The vacancy-aluminum pair (V(O)–Al(Ge)) in alpha-quartz germanium dioxide (charge 0, spin 1/2, about C1 symmetry, nucleus: Ge with 4 O at 1.73 to 1.75 Å, 3.17 Å from the atom with the most spin) was studied in r2SCAN on HSE06 geometries, where its e²qQ/h of ⁷³Ge equals 9.33 MHz and its spin density integrated over the atom's Voronoi cell equals 0.013 electrons.